[scalar-relativistic r²SCAN] free pair of neutral lanthanum and thallium atoms, lowest-energy electronic state found: HOMO level at 0.4 Å separation = -5.49 eV, HOMO level at 0.45 Å separation = -4.43 eV, HOMO level at 0.5 Å separation = -4.31 eV, HOMO level at 0.6 Å separation = -5.33 eV, HOMO level at 0.7 Å separation = -3.24 eV, HOMO level at 0.8 Å separation = -3.43 eV
[scalar-relativistic r²SCAN] free pair of neutral beryllium and cesium atoms, lowest-energy electronic state found: HOMO level at 0.9 Å separation = -3.46 eV, HOMO level at 1 Å separation = -3.39 eV, HOMO level at 1.1 Å separation = -3.32 eV, HOMO level at 1.2 Å separation = -3.27 eV, HOMO level at 1.3 Å separation = -3.23 eV, HOMO level at 1.4 Å separation = -3.20 eV
[scalar-relativistic r²SCAN] free pair of neutral sodium and selenium atoms, lowest-energy electronic state found: HOMO level at 1.1 Å separation = -4.52 eV, HOMO level at 1.2 Å separation = -4.48 eV, HOMO level at 1.3 Å separation = -4.50 eV, HOMO level at 1.4 Å separation = -4.61 eV, HOMO level at 1.5 Å separation = -4.81 eV, HOMO level at 1.6 Å separation = -5.12 eV
[scalar-relativistic r²SCAN] free pair of neutral zirconium and technetium atoms, lowest-energy electronic state found: HOMO level at 0.3 Å separation = -2.77 eV, HOMO level at 0.35 Å separation = -2.92 eV, HOMO level at 0.4 Å separation = -2.23 eV, HOMO level at 0.45 Å separation = -2.47 eV, HOMO level at 0.5 Å separation = -2.93 eV, HOMO level at 0.6 Å separation = -2.42 eV
[scalar-relativistic r²SCAN] free pair of neutral sulfur and tantalum atoms, lowest-energy electronic state found: HOMO level at 1.2 Å separation = -4.17 eV, HOMO level at 1.3 Å separation = -4.29 eV, HOMO level at 1.4 Å separation = -4.21 eV, HOMO level at 1.5 Å separation = -4.05 eV, HOMO level at 1.6 Å separation = -4.04 eV, HOMO level at 1.8 Å separation = -4.25 eV
[scalar-relativistic r²SCAN] free pair of neutral niobium and xenon atoms, lowest-energy electronic state found: HOMO level at 0.8 Å separation = -2.92 eV, HOMO level at 0.9 Å separation = -3.81 eV, HOMO level at 1 Å separation = -4.17 eV, HOMO level at 1.1 Å separation = -4.28 eV, HOMO level at 1.2 Å separation = -3.89 eV, HOMO level at 1.3 Å separation = -4.10 eV
[scalar-relativistic r²SCAN] free pair of neutral beryllium and cobalt atoms, lowest-energy electronic state found: HOMO level at 1.4 Å separation = -4.51 eV, HOMO level at 1.5 Å separation = -4.34 eV, HOMO level at 1.6 Å separation = -4.16 eV
[scalar-relativistic r²SCAN] free pair of neutral cadmium and iodine atoms, lowest-energy electronic state found: HOMO level at 2.4 Å separation = -5.36 eV, HOMO level at 2.6 Å separation = -5.63 eV
[scalar-relativistic r²SCAN] free pair of neutral nickel and iodine atoms, lowest-energy electronic state found: HOMO level at 0.7 Å separation = -1.99 eV, HOMO level at 0.8 Å separation = -3.44 eV, HOMO level at 0.9 Å separation = -5.01 eV, HOMO level at 1 Å separation = -5.32 eV, HOMO level at 1.1 Å separation = -5.69 eV, HOMO level at 1.2 Å separation = -6.09 eV
[scalar-relativistic r²SCAN] free pair of neutral copper and arsenic atoms, lowest-energy electronic state found: HOMO level at 0.25 Å separation = -7.35 eV, HOMO level at 0.3 Å separation = -6.98 eV, HOMO level at 0.35 Å separation = -4.36 eV, HOMO level at 0.4 Å separation = -4.09 eV, HOMO level at 0.45 Å separation = -3.47 eV, HOMO level at 0.5 Å separation = -2.99 eV
[scalar-relativistic r²SCAN] free pair of neutral chlorine and zinc atoms, lowest-energy electronic state found: HOMO level at 1.8 Å separation = -5.51 eV, HOMO level at 2 Å separation = -5.88 eV
[scalar-relativistic r²SCAN] free pair of neutral oxygen and xenon atoms, lowest-energy electronic state found: HOMO level at 1.8 Å separation = -6.23 eV, HOMO level at 2 Å separation = -6.28 eV, HOMO level at 2.2 Å separation = -6.69 eV, HOMO level at 2.4 Å separation = -6.94 eV, HOMO level at 2.6 Å separation = -7.17 eV, HOMO level at 2.8 Å separation = -7.39 eV
[scalar-relativistic r²SCAN] free pair of neutral indium and hafnium atoms, lowest-energy electronic state found: HOMO level at 0.9 Å separation = -3.96 eV, HOMO level at 1 Å separation = -4.37 eV, HOMO level at 1.1 Å separation = -4.53 eV, HOMO level at 1.2 Å separation = -4.65 eV, HOMO level at 1.3 Å separation = -4.57 eV, HOMO level at 1.4 Å separation = -4.14 eV
[scalar-relativistic r²SCAN] free pair of neutral helium and chromium atoms, lowest-energy electronic state found: HOMO level at 0.6 Å separation = -5.26 eV, HOMO level at 0.7 Å separation = -4.54 eV, HOMO level at 0.8 Å separation = -4.30 eV, HOMO level at 0.9 Å separation = -4.08 eV, HOMO level at 1 Å separation = -3.90 eV, HOMO level at 1.1 Å separation = -3.77 eV
[scalar-relativistic r²SCAN] an isolated pair of neutral Ne and Xe atoms, lowest electronic state found: HOMO level at 1.8 Å separation = -5.73 eV, HOMO level at 2 Å separation = -6.68 eV, HOMO level at 2.2 Å separation = -7.40 eV, HOMO level at 2.4 Å separation = -7.89 eV, HOMO level at 2.6 Å separation = -8.19 eV, HOMO level at 2.8 Å separation = -8.37 eV
[scalar-relativistic r²SCAN] free pair of neutral platinum and bismuth atoms, lowest-energy electronic state found: HOMO level at 1 Å separation = -5.50 eV, HOMO level at 1.1 Å separation = -5.41 eV, HOMO level at 1.2 Å separation = -4.87 eV, HOMO level at 1.3 Å separation = -4.85 eV, HOMO level at 1.4 Å separation = -5.04 eV, HOMO level at 1.5 Å separation = -4.62 eV
[scalar-relativistic r²SCAN] free pair of neutral ruthenium and xenon atoms, lowest-energy electronic state found: HOMO level at 0.35 Å separation = -4.89 eV, HOMO level at 0.4 Å separation = -3.24 eV, HOMO level at 0.45 Å separation = -4.74 eV, HOMO level at 0.5 Å separation = -5.72 eV, HOMO level at 0.6 Å separation = -4.65 eV, HOMO level at 0.7 Å separation = -3.65 eV
[scalar-relativistic r²SCAN] an isolated pair of neutral Se and Pb atoms, lowest electronic state found: HOMO level at 0.35 Å separation = -4.54 eV, HOMO level at 0.4 Å separation = -3.99 eV, HOMO level at 0.45 Å separation = -3.46 eV, HOMO level at 0.5 Å separation = -2.96 eV, HOMO level at 0.6 Å separation = -2.76 eV, HOMO level at 0.7 Å separation = -2.23 eV
[scalar-relativistic r²SCAN] free pair of neutral argon and hafnium atoms, lowest-energy electronic state found: HOMO level at 2.2 Å separation = -3.05 eV, HOMO level at 2.4 Å separation = -3.14 eV, HOMO level at 2.6 Å separation = -3.43 eV, HOMO level at 2.8 Å separation = -3.51 eV, HOMO level at 3 Å separation = -3.55 eV, HOMO level at 3.25 Å separation = -3.60 eV
[scalar-relativistic r²SCAN] free pair of neutral tellurium and iodine atoms, lowest-energy electronic state found: HOMO level at 1.4 Å separation = -3.62 eV, HOMO level at 1.5 Å separation = -3.75 eV, HOMO level at 1.6 Å separation = -3.87 eV, HOMO level at 1.8 Å separation = -4.15 eV, HOMO level at 2 Å separation = -4.46 eV, HOMO level at 2.2 Å separation = -4.78 eV
[scalar-relativistic r²SCAN] an isolated pair of neutral Ni and Pd atoms, lowest electronic state found: HOMO level at 0.3 Å separation = -5.26 eV, HOMO level at 0.35 Å separation = -5.61 eV, HOMO level at 0.4 Å separation = -5.56 eV, HOMO level at 0.45 Å separation = -5.11 eV, HOMO level at 0.5 Å separation = -4.99 eV, HOMO level at 0.6 Å separation = -4.67 eV
[scalar-relativistic r²SCAN] an isolated pair of neutral Ru and W atoms, lowest electronic state found: HOMO level at 0.35 Å separation = -3.54 eV, HOMO level at 0.4 Å separation = -3.44 eV, HOMO level at 0.45 Å separation = -3.50 eV, HOMO level at 0.5 Å separation = -3.55 eV, HOMO level at 0.6 Å separation = -2.54 eV, HOMO level at 0.7 Å separation = -4.23 eV
[scalar-relativistic r²SCAN] free pair of neutral titanium and cesium atoms, lowest-energy electronic state found: HOMO level at 2.2 Å separation = -2.81 eV, HOMO level at 2.4 Å separation = -2.75 eV, HOMO level at 2.6 Å separation = -2.72 eV, HOMO level at 2.8 Å separation = -2.70 eV
[scalar-relativistic r²SCAN] free pair of neutral magnesium atoms, lowest-energy electronic state found: HOMO level at 2.4 Å separation = -3.68 eV, HOMO level at 2.6 Å separation = -3.77 eV, HOMO level at 2.8 Å separation = -3.87 eV, HOMO level at 3 Å separation = -3.97 eV, HOMO level at 3.25 Å separation = -4.10 eV